First-principles data

amorphous InZnO_x (In/Zn = 1/5), Zn atom (bonded to 4 O; 2.67 Å from the defect) at an O vacancy holding one H (charge +1; as H on metal; the missing O was bonded to 1 In and 4 Zn; nearest metals Zn at 1.8 Å, Zn at 2.2 Å, In at 2.2 Å, Zn at 2.6 Å and Zn at 2.7 Å); LAK on r2SCAN geometries (remark: such values missed their lab check; a learned potential made the glass); ⁶⁷Zn C_Q: -16.6 MHz
gas-phase DEA channel NiCl2(C2H4) + e⁻ → NiCl2⁻ + C2H4; PBE0-D3(BJ)//ωB97X-D3(BJ) (remark: not checked against measurements); thermochemical reaction threshold ΔE(0 K): -2.20 eV
NiAl(110) (clean surface), C atom (bonded to H, 2 C and Hf; one of 5 alike) of intact adsorbed HfCp(NMe2)3, coverage 1.08 per nm²; RPBE ΔSCF on r2SCAN+rVV10 geometries (remark: its lab check passed, but had no case like this; the hole is probably overscreened in this small cell; a charge-transfer final state, so the main line may lie higher); E_B(C 1s) (E_F = 0, calibrated to one experimental line): 285.41 eV
HBr adsorbate on Mo(111); rev-vdW-DF2; minimum adsorbate–surface Br–Mo distance: 2.76 Å; intramolecular Br–H bond length of the adsorbed species: 1.48 Å
monoclinic (P21/c) ZrO2 with Ga on 3.12% of the cation sites and Ta on 3.12% of the cation sites, stress-free, one quasi-random Zr30GaTaO64 cell; r2SCAN+rVV10; effective coordination number of oxygen: 3.4; average length of bonds to O: 2.133 Å
3-atom Mo cluster on α-cristobalite SiO2(101) at 4.9 F nm⁻², lowest form found, unreacted with the surface; DFT-PBEsol (remark: the same calculation in r2SCAN+rVV10 missed its lab check; rests on an intact structure that is metastable against reacting with the surface; the program warned about an electronic state; the flat form isn't level); island binding energy per atom with respect to well-separated adatoms (> 0 if bound): 2.86 eV; energy cost of splitting off one atom as an isolated adatom: 3.93 eV; energy per atom above the bulk-metal reference: 4.20 eV; E_b = (E_slab + n E_atom − E_cluster/slab)/n: 2.92 eV
wurtzite Ga0.954B0.046N, 180° domain wall, (10-10) wall plane, the zigzag inversion boundary IDB*, one random arrangement of 216 sites; r2SCAN+rVV10 (remark: not checked against measurements); wall energy: 335 mJ/m²; average barrier to domain-wall displacement by one step with the wall constrained to stay planar: 563 mJ/m²
O-vacancy defect near the interface of an amorphous SiO2 film on amorphous InGaZnO4 (model #2), 4.4 Å into the amorphous SiO2 from interface 2, at a site bonded to 2 Si; DFT-r2SCAN (remark: one site in one model; the same calculation in HSE06 missed its lab check); spacing of the (q/q−1) and (q+1/q) charge transition levels, U_eff = ε(q/q−1) − ε(q+1/q), at q = +1: -1.96 eV
gaseous CH3SS; ωB97M-V//ωB97X-D3(BJ) (remark: not checked against measurements); electron affinity (adiabatic): 1.70 eV
YIr2Si2 (#139), (101) top surface, current along [010], single crystal with fully diffuse surfaces; r2SCAN + a Boltzmann size-effect model (remark: not checked against measurements; its bulk resistivity comes from a calculation that missed its lab check); electrical resistivity as a 5 nm thin film at 295 K: 48.7 micro-ohm cm; electrical resistivity as a 10 nm thin film at 295 K: 37.2 micro-ohm cm; electrical resistivity as a 20 nm thin film at 295 K: 30.9 micro-ohm cm
intact Zn–O bond near the amorphous HfO2/amorphous InGa3Zn2O8 interface, 0.2 Å into the amorphous InGa3Zn2O8 from interface 2, total charge 0, reaction: Zn-O + H2 → Zn-H + H-O; r2SCAN + transition-state theory with a kT/h prefactor (remark: one path at one site in one model; not checked against measurements); base-10 logarithm of the reverse rate constant (s⁻¹) including zero-point energy at 125 °C: 5.4; base-10 logarithm of the reverse rate constant (s⁻¹) including zero-point energy at 400 °C: 8.7
gas-phase reaction CH3CH(CH3)OH → CH3CHCH2 + H2O; transition-state theory on CCSD(T)//PBE0-D3(BJ) with Lindemann falloff (remark: the same calculation in ωB97M-V missed its lab check on main-group rates); common logarithm of the gas-phase rate coefficient in s⁻¹ at 300 °C, N2 pressure 100 Pa: -11.6